DFT results

Compound, Space group, Case, Theory, Remark, Result, measured
Ge3SiO8, C2, "Bi incorporated on the Ge sublattice (Bi_Ge) (site 2 of 2), dopant: Bi, 16.7%", HSE06@PBE, -, calculated largest energy gap near the Fermi level 3.158 eV; calculated energy gap between occupied and unoccupied states 1.558 eV; net spin magnetic moment per cell 1 μ_B; highest spin moment of any atom 0.185 μ_B, -
YAlO3, R32, "Ge substituting for Al, 1 in 8", HSE06, -, calculated largest energy gap near the Fermi level 2.394 eV; calculated energy gap between occupied and unoccupied states 1.425 eV; net spin magnetic moment per cell 1 μ_B; highest spin moment of any atom 0.194 μ_B, -
t-HfO2, -, "F incorporated on the O sublattice (F_O), dopant: F, 25%", TPSS, doubtful, calculated largest energy gap near the Fermi level 3.758 eV, undoped HfO2 (phase not stated): band gap 5.8 eV (approximate value)
Bi2Sb4Te9, -, two-dimensional structure, LAK, -, calculated largest energy gap near the Fermi level 0.975 eV; calculated energy gap between occupied and unoccupied states 0.975 eV, -